We ran v2-sregTM on a (10-11)-oriented AlB2-type tantalum diboride surface (thickness t = 4.1 Å) and found that its density of electronic states g(E) within roughly 0.2 eV on either side of the Fermi level is 0.244 states/eV per atom.

When a (100)-oriented Zn5Pd6Fe surface (space group #12) (thickness t = 6.5 Å) is calculated with DFT-PBEsol, the density of electronic states g(E) within roughly 0.2 eV on either side of the Fermi level is 0.502 states/eV per atom, the degree of spin polarisation around E_F is -35.31 % and the largest local spin magnetic moment μ_spin is 3.153 Bohr magnetons.

We ran v2-sregTM on a (110)-oriented GaAgSr2 surface (space group #123) (thickness t = 5.4 Å) (remark: doubtful) and found that its density of electronic states g(E) within roughly 0.2 eV on either side of the Fermi level is 0.493 states/eV per atom.

We ran hybrid DFT (HSE06) on a (001)-oriented AlPd4 surface (space group #198) (thickness t = 13.2 Å) and found that its density of electronic states g(E) within roughly 0.2 eV on either side of the Fermi level is 0.255 states/eV per atom.

We ran optB88-vdW on the (100) surface of TaNb2C3 (space group P4/nmm) (4.7 Å film) and found that its density of electronic states g(E) within roughly 0.2 eV on either side of the Fermi level is 0.648 states/eV per atom.

We ran WC on Ga2AuPtLa (space group #129) (remark: doubtful) and found that its density of electronic states g(E) within roughly 0.2 eV on either side of the Fermi level is 0.542 states/eV per atom.

When SnHf8 (space group #139) is calculated with vdW-DF-C09, the density of electronic states g(E) within roughly 0.2 eV on either side of the Fermi level is 0.990 states/eV per atom.

When W2Rh3Zn (space group P4/mmm) is calculated with r2SCAN+SOC, the density of electronic states g(E) within roughly 0.2 eV on either side of the Fermi level is 0.517 states/eV per atom.

We ran hybrid DFT (HSE06) on a (100)-oriented Mn3P surface (space group #82) (thickness t = 8.8 Å) and found that its density of electronic states g(E) within roughly 0.2 eV on either side of the Fermi level is 0.298 states/eV per atom, its degree of spin polarisation around E_F is -20.08 % and its largest local spin magnetic moment μ_spin is 3.981 Bohr magnetons.

We ran HSE03 on the (100) surface of CaAuCuGe2 (space group I-4m2) (6.3 Å film) and found that its density of electronic states g(E) within roughly 0.2 eV on either side of the Fermi level is 0.287 states/eV per atom.

We ran BEEF-vdW on a (101)-oriented slab of Zn2RuTi3 (slab thickness ca. 9 Å, Miller indices {310} in the underlying cubic lattice, Hf substitution at the outermost Ti positions) and found that its density of electronic states g(E) within roughly 0.2 eV on either side of the Fermi level is 0.807 states/eV per atom, its degree of spin polarisation around E_F is -2.41 % and its largest local spin magnetic moment μ_spin is 0.584 Bohr magnetons.

When Sn2In3PdCa3 (space group #189) is calculated with r2SCAN+D3(BJ)-ATM, the density of electronic states g(E) within roughly 0.2 eV on either side of the Fermi level is 0.265 states/eV per atom.

We ran DFT-PBEsol on a (10-10)-oriented slab of In3RhCa3Ge2 (around 13 Å in thickness, indices relative to the ordered structure's axes, outermost Ca exchanged for Y) and found that its density of electronic states g(E) within roughly 0.2 eV on either side of the Fermi level is 0.607 states/eV per atom.

We ran r2SCAN+SOC on La5AgIn4 (space group P4/mmm) and found that its density of electronic states g(E) within roughly 0.2 eV on either side of the Fermi level is 0.774 states/eV per atom.

When NpOS (space group #129) is calculated with TM (remark: doubtful), the density of electronic states g(E) within roughly 0.2 eV on either side of the Fermi level is 1.039 states/eV per atom and the degree of spin polarisation around E_F is 99.99 %.

When Rh3TiZr2 (space group #71) is calculated with r2SCAN+SOC, the density of electronic states g(E) within roughly 0.2 eV on either side of the Fermi level is 0.437 states/eV per atom.